* LaAcN3 (I213): r2SCAN calculated bandgap 0.19 eV
* kesterite Ag2ZnGeS4: HSE06 calculated bandgap 2.16 eV; vs experiment: Ag2ZnGeS4 (tetragonal, I-42m): band gap = 2.5 eV